Computed values

- Al4 As4 Ga1 N1 in #8, Si-on-As substitution (site 1 of 4), 1 in 20: LDA (remark: doubtful: it includes the strain energy of another functional's geometry) substitutional energy 1.8 eV
- Mg3Ag2Ga4Al2 in P-3m1: r2SCAN density of electronic states g(E) within roughly 0.4 eV on either side of the Fermi level 0.263 states/eV per atom
- Ga6 N1 Zr10 in #162, neutral Zr vacancy (site 3 of 3), 34-atom cell, from the pure elements: PET-OMAD-S (machine-learned potential) E_f 3.5 eV
- Cd2 Ga1 Li1 S2 Se2 in #42: B1WC (remark: doubtful: it includes the strain energy of another functional's geometry) energy relative to the composition-weighted average of LiCd2GaS4 and LiCd2GaSe4 in their I-42m forms 5.264 meV atom⁻¹
- Pd2AsTe in P21/c, (010) surface, 9.7 Å film: HSE06 vacuum work function 5.0 eV
- NbIr4Al5 in P4/mmm, (110) surface, 4.2 Å film: PBEsol+DMFT largest paramagnetic-state d-shell local moment at long times 0.083 μB, instantaneous d-shell moment (maximum over sites) 1.762 μB, quasi-particle mass in units of the bare band mass 1.023
- In3 Ir2 Sc3 in #189: BEEF-vdW (remark: doubtful: it includes the strain energy of another functional's geometry) formation enthalpy -0.6 eV/atom
- (10-10)-oriented Mn1 Ni5 surface in #189, 3.7 Å film: HSE06 (remark: doubtful: it includes the strain energy of another functional's geometry) surface energy σ 1.7 J/m^2